DFT results

According to GGA-PBEsol, the (110) surface of antifluorite K2O (space group Fm-3m) (9.0 Å film) has an E_surf of 0.34 J/m^2.
According to DFT-LDA, a neutral vacant Mg site (site 2 of 2) in CaH₈Mg₃ (space group Immm) (24-atom supercell, referenced to the pure elements) has a defect formation energy of 3.50 eV.
At the DFT-LDA level, the (110) ordered Hf₀.₅Ti₀.₅Se₂ surface (space group I4₁/amd) (12.5 Å thick film) shows a CBM depth below vacuum of 5.34 eV.
According to r2SCAN+rVV10, the (110) MnPtSb surface (space group F4̄3m) (6.6 Å thick film) has a net spin moment of 1.36 μB per atom.
Experimentally, bulk OZn (wurtzite, P63mc) has a band gap of 3.2 eV. According to HSE, the (110) rock salt OZn surface (15.1 Å thick film) has a calculated band gap of 1.68 eV.
According to PET-OMat-S+D3(BJ) (machine-learned potential), a sheet of InTe (space group P6₃/mmc) (layer count 2) has an energy of cleavage of 0.31 J/m^2.
According to PBE+D3(BJ), a sheet of S₃SiZn (space group R3m) (layer count 3) has an average nearest-neighbor distance of 2.305 Å, a thickness excluding van der Waals radii of 23.86 Å and an average spacing between neighboring layers of 8.937 Å.
According to MS2, Re incorporated on the Mo sublattice in a sheet of MoTe₂ (doped with 25% rhenium) has a vacuum work function of 4.21 eV.